- vacuum-separated HfO2 (101) slab containing 6 cation planes and constructed from the tetragonal structure (space group P42/nmc), Gd in the cation layer nearest the surface, 2 Gd-for-Hf substitution and 1 missing O per 45 Å² cell, nothing adsorbed, axes of the 3.6 × 3.6 × 5.2 Å cell: r2SCAN+rVV10 (remark: not checked against measurements; the doped film is only metastable) mean effective co-ordination number of gadolinium 6.5, mean Gd–ligand bond length 2.353 angstrom, average Bader effective charge of Gd 2.14 e, minimum distance between gadolinium atoms 3.51 angstrom, minimum distance r_min from Gd to the O vacancy site 4.06 angstrom, mean Δ(bond vector) far from dopants 0.02 angstrom
- isolated slab with 5 metal-atom layers built from bulk P21/c Hf0.5Zr0.5O2 in the (111) orientation, alternating Hf and Zr planes, bare surfaces: one-shot HSE06 on r2SCAN+rVV10 orbitals and geometries (remark: not checked against measurements; the k-mesh can miss a band edge) electron affinity measured from the bulk EC to the mean of the two surface vacuum levels 2.56 eV
- unsupported w-GaN(0001) film (P6_3mc, 6 cation layers), 3 H⁺ on the negative surface balanced by as many NH2⁻ on the positive surface, adsorbed in a 35 Å² (2×2) cell: r2SCAN on r2SCAN+rVV10 geometries (remark: not checked against measurements) specific surface energy (mean of both faces, relative to the crystal and free NH3 at 0 K) 0.5 J m⁻², formation energy from bulk wurtzite (P63mc) and free NH3 molecules at 0 K 82.6 meV per cation, adsorption energy ΔE_ads of NH3 on the bare slab, normalized per pair of surface charges added (negative if stabilizing) -4.158 eV
- layered hexagonal (held flat) Al0.67Sc0.33N with Mg on 2.08% of the cation sites and Hf on 2.08% of the cation sites, stress-free, one quasi-random Al30Sc16HfMgN48 cell: DFT (LDA) (remark: not checked against measurements) energy referenced to the wurtzite polymorph 19.7 meV per formula unit
- α-quartz SiO2(0001) with 9.7 geminal silanols per nm², surface O atom (bonded to Si; accepting an H bond from N, accepting an H bond from O; level with the adsorbate-free surface's top heavy atom) beside reacted HNEtMe (turned into C3H10N (with H from the slab, with no bond to the surface)), coverage 0.70 per nm²: PBEsol ΔSCF on r2SCAN+rVV10 geometries (remark: its lab check passed, but had no case like this; other products may be lower) O 1s BE (vs. E_vac of the adsorbate-free surface, one-point calibration to experiment) 536.19 eV, ΔBE(O 1s) vs. the substrate peak -1.79 eV
- O(2×2)/Ru(0001) surface with hcp-site O at 1/4 ML coverage, surface Ru atom (bonded to O and 9 Ru, and to Si of the adsorbate; 1.2 Å below the adsorbate-free surface's top heavy atom; one of 2 alike) beside reacted Si2Cl6 (split into Cl4Si2 (on O and Ru) and 2 × Cl (on Ru)), adsorbed at an areal density of 0.99/nm²: r2SCAN ΔSCF on r2SCAN+rVV10 geometries (remark: its lab check passed, but had no case like this; other products may be lower) EB(Ru 3d5/2) (EF = 0, calibrated to one experimental line) 279.74 eV, ΔBE(Ru 3d5/2) vs. the substrate peak -0.26 eV, initial-state component of the Ru 3d5/2 binding energy shift with respect to the substrate line -0.22 eV, final-state term of ΔEB(Ru 3d5/2) relative to the substrate peak -0.04 eV
- cadmium telluride in F-43m, no. 216, O_Te at the perfect screw dislocation, Burgers vector 1/2⟨110⟩, line along ⟨110⟩, core structure: shuffle set, in the middle of a six-membered ring, one defect per 18.5 Å of line: HSE06 on r2SCAN geometries (remark: not checked against measurements) lowest-formation-energy charge state in the dislocation core, EF at midgap 0.00 e, thermodynamically stable defect charge state in bulk, midgap Fermi level 0.00 e, ε(+2/0) − E_VBM,bulk at the core 0.31 eV
- V_O in a-In-Zn-O (In:Zn = 1:2), N = 156 atoms, sample 7: DD-PBE0 (remark: a learned potential made the glass; not checked against measurements; the highest saddle's energy is only estimated) long-range diffusion barrier relative to the most stable site, q = +2 1.22 eV